DFT (PBEsol) gives a neutral Al vacancy (V$_{Al}$) in AgCuAl [P3m1, trigonal] (27-atom cell) a mean outward displacement of first-shell atoms from the defect site of -0.032 Å and a maximum displacement of a host atom from its unrelaxed position of 0.082 Å.